At the r²SCAN+rVV10 level, a surface Mo atom (bonded to 10 Mo, and to N of the adsorbate; 0.2 Å above the adsorbate-free surface's top heavy atom; one of 3 alike) beside intact adsorbed Ta(NtBu)(NEt2)3 on clean Mo(110) (surface coverage 0.65 nm⁻²) shows a shortest bond length Mo-Mo of 2.63 Å, a longest bond length Mo-Mo of 3.25 Å and a bond length Mo-N (to the adsorbate) of 2.21 Å.